First-principles data

a-InGaZnO4 (low density, 5.53 g/cc), O atom (bonded to 1 In, 1 Ga and 1 Zn at 1.89 to 2.04 Å), pristine, quenched model 7
functional: DFT (r2SCAN)
remark: such values missed their lab check; a learned potential made the glass
quadrupole coupling C_Q of ¹⁷O: 4.29 MHz
field-gradient asymmetry η: 0.38